First-principles data

Compound & Method & Result \\
\hline
compound AuCu (B2) with copper richness equal to 0 & PBE (five facets) & contribution of {100} facets to the total surface area 2.45 %; surface share of the most exposed facets 54.8 %; work-function spread across facets 86 meV; average of the surface stress -0.714 N/m \\
compound YZn (B2) with zinc richness equal to 1 & PBE surface energies in the Wulff construction & contribution of {100} facets to the total surface area 8.28 % \\